At the optB88-vdW//rev-vdW-DF2 level, cyclo-C(CH3)CH2CH2CHCH adsorbed on Ru(0001) (remark: the same calculation in rev-vdW-DF2 missed its lab check) shows an E_form using CH4 gas and H2 gas as references of 4.03 eV. According to scalar-relativistic CCSD(T), a neutral Ne atom interacting with a neutral Co atom in vacuum (zero of energy at infinitely separated atoms, lowest electronic state obtained) (remark: not checked against measurements) has an interaction energy at a separation of 0.15 Å of 9277.2 eV, an interaction energy at a separation of 0.2 Å of 5264.3 eV, an interaction energy at a separation of 0.25 Å of 3294.6 eV, an interaction energy at a separation of 0.3 Å of 2222.9 eV, an interaction energy at a separation of 0.35 Å of 1525.5 eV and an interaction energy at a separation of 0.4 Å of 1044.0 eV. At the GGA-PBEsol level, Pd diffusion along the Σ5 (310)[001] symmetric tilt grain boundary in fcc Au (remark: the same calculation in r2SCAN missed its lab check; may depend on the cell's width) shows a change in diffusion activation energy from bulk to boundary (direction of lowest activation energy) of -0.59 eV and an activation energy in the easiest direction minus the bulk value, plus the segregation energy of -0.57 eV. At the HSE06 on r2SCAN+rVV10 geometries level, the 180° domain wall parallel to (11-20) in ZnSe (wurtzite, P6_3mc) (IDB in the armchair configuration) (remark: not checked against measurements) shows a domain wall formation energy per unit area of 144.6 mJ/m² and a domain-wall migration barrier per unit area of 120.0 mJ/m². At the HSE level, a Cl_i center in WO3 (P21/c) shows a nearest-neighbour distance dNN of Cl (neighbour: O), charge +3 of 1.58 Å, a nearest-neighbour distance dNN of Cl (neighbour: O), charge +1 of 1.64 Å and a nearest-neighbour distance dNN of Cl (neighbour: W), charge -1 of 2.36 Å. According to DLPNO-CCSD(T)/CBS//B3LYP-D4 plus ωB97M-V/SMD solvation, the transformation of H3PO4 plus GeF3(OSiH3) into P(O)(OH)2(OGeF3) plus SiH3(OH) under aqueous conditions (1 M in pure H2O, no dissociation, no explicit solvent waters) (remark: checked against only a few measurements) has a Gibbs free energy of reaction at 25 °C of 20.9 kJ mol⁻¹. According to GGA-PBEsol, perovskite SrTiO3 with 1 Ga for Ti and 1 interstitial H in 8 formula units (lowest arrangement found, stress-free, space group P1, pseudocubic axes a ≤ b ≤ c) (remark: not checked against measurements; functionals disagree on whether it's polar; omits the quantum motion that keeps real SrTiO3 non-polar; includes local shifts around the defects) has an average Ti polar off-centering along a of 0.016 Å, a site-averaged Ti polar displacement δb of 0.090 Å and a polar displacement parallel to c averaged over titanium sites of 0.023 Å. At the r²SCAN level, an Cu vacancy in the (100) surface of fcc Cu (larger supercell (175 sites), unreconstructed surface) (remark: this method missed its lab check on pure metals' adatoms) shows a migration barrier of 0.48 eV. According to HSE06 on r2SCAN geometries, an O atom (neighbours Zn at 1.97 Å (which has 5 O), In at 2.10 Å (5 O), In at 2.18 Å (5 O), In at 2.27 Å (5 O); 2.55 Å from the defect) at an O vacancy holding one H (charge +1; as H on metal; the missing O was bonded to 4 In; nearest metals In at 2.1 Å, In at 2.3 Å, In at 2.3 Å, In at 2.5 Å and Ga at 3.5 Å) in amorphous mixed oxide of indium, gallium and zinc in the atomic proportions 3:1:2 (remark: such values missed their lab check; a learned potential made the glass; the sign means little, as η is near 1) has a ¹⁷O quadrupole coupling C_Q (eQV_zz/h) of 3.32 MHz and an electric field gradient asymmetry parameter of 0.91. At the PBE0-D3(BJ)//ωB97X-D3(BJ) level, the gas-phase dissociative electron attachment e⁻ + TeMe(NCO) → Te(NCO) + CH3⁻ (remark: not checked against measurements) shows a thermochemical onset at 0 K of 2.30 eV. At the CCSD(T)//ωB97X-D3(BJ) level, formation of the N2⁺ fragment ion via e⁻ + Rh(N2) → Rh + N2⁺ + 2e⁻ in the gas phase (remark: not checked against measurements; a ground state's spin is unsure; an atom's spin-orbit lowering may be too small) shows a thermochemical onset at 0 K of 16.37 eV. According to optB86b-vdW on r2SCAN geometries, Sn diffusing by the vacancy mechanism in RuAl (Pm-3m) (Al-substitutional, in a pair with V_Al, rich limits at Δμi = 0 or zero vacancy formation energy, whichever is reached first, without other compounds) (remark: the same calculation in r2SCAN missed its lab check; a structure wasn't relaxed in its final electronic state; the vacancy wasn't relaxed in its final electronic state; diffusion in real samples may be far faster) has a diffusion activation energy at the equilibrium vacancy concentration under Ru-rich conditions of 5.27 eV and a diffusion activation energy at the equilibrium vacancy concentration under Al-rich conditions of 6.52 eV. At the r2SCAN + T-matrix level, a H_i center in zinc-blende GaAs (charge state -1) (remark: not checked against measurements; the defect's scattering is probably a little low; a weak resonance can come from the cell's size) shows a frequency of resonant phonon scattering of 1.7 THz. According to optB88-vdW//rev-vdW-DF2, the reaction C2H6* → 2 CH3* on Mo/N-terminated β-Mo2N(001) (remark: not checked against measurements) has a reaction energy with each species adsorbed separately of 0.05 eV. At the DD-RSH-CAM level, interstitial B in YAl3N4 (Cm) (an ordered alloy) (remark: a lower state may be missing; the guest may have taken a host atom's site; this method missed its lab check) shows an E(3+/+) - E_VBM of 3.02 eV and an E_CBM - E(3+/+) of 1.25 eV. At the RPBE//rev-vdW-DF2 level, Ti(NH2)I4* → Ti(HI)(NH)I3* on N/Ti-terminated TiN(100) (remark: this method puts whole depositions too far uphill) shows a reaction energy with each species adsorbed separately of 0.91 eV.